r2SCAN+U predicts that CrZrSbO6 (space group P4_2nm) has a calculated minimum vertical gap between the valence and conduction bands of 2.93 eV and a calculated band gap including spin-orbit coupling of 2.94 eV.